Simulation summary

CaCeNb2O8 (space group I-4)
functional: r2SCAN
distance to the next conduction band: 0.00 eV
hole mass: 2.4 m_e
hole density of states mass: 5.6 m_e
effective density of valence states at 300 K: 3.3e+20 per cm³
distance to the next valence band: 0.00 eV

TiIrSi (space group P-62m)
functional: r2SCAN
absorption of a small sphere in water (400 to 700 nm): 11 μm²/μm³
absorption of a small sphere in water (700 to 1350 nm): 3.8 μm²/μm³

ZrCs2I4Cl2 (space group C2/m, #12)
functional: r2SCAN+rVV10
energy above hull: 27 meV/atom
cohesive energy: 3.53 eV/atom
density: 4.41 g/cm³
formation energy with spin-orbit coupling: -1.745 eV/atom

SnGa3Sr4 (space group Pmm2, #25)
functional: r2SCAN
electrons per atom (filled shells, Ga 4s): 1.4
band centre from the Fermi level (filled shells, Ga 4s): -5.83 eV
electrons per atom (filled shells, Ga 4p): 2.8
band centre from the Fermi level (filled shells, Ga 4p): -1.47 eV
electrons per atom (filled shells, Sn 5s): 1.5
band centre from the Fermi level (filled shells, Sn 5s): -7.05 eV

SnN2F4 (space group P-1, #2)
functional: r2SCAN+rVV10
energy above hull: 73 meV/atom
cohesive energy: 4.22 eV/atom
density: 3.38 g/cm³
formation energy with spin-orbit coupling: -1.846 eV/atom

NaCrS2O8 (space group P-3, #147)
functional: r2SCAN+U shifted to the HSE06 gap
refractive index at 589 nm (across c): 1.70
refractive index at 589 nm (along c): 1.71

AlMn5Ti2B2 (space group P4/mbm, #127)
functional: r2SCAN
mean Bader charge (Ti): 1.35 e
mean Bader charge (Mn): -0.24 e
mean Bader charge (Al): 0.77 e
mean Bader charge (B): -1.14 e

KC3O4N3 (space group C2/m, #12)
functional: r2SCAN + SOC
valence spin splitting: 0.00 meV
valence spin splitting coefficient α: 0.00 eV Å
conduction spin splitting: 0.00 meV
conduction spin splitting coefficient α: 0.00 eV Å